Calculated properties

baddeleyite (zirconium(IV) oxide), point defect Ag_i; r²SCAN; Ag-induced change in net cell magnetic moment (one atom added): 0.00 Bohr magnetons
MgIn2GeN4 (space group No. 121), point defect Ag_i; r²SCAN; Ag-induced change in net cell magnetic moment (one atom added): 0.00 Bohr magnetons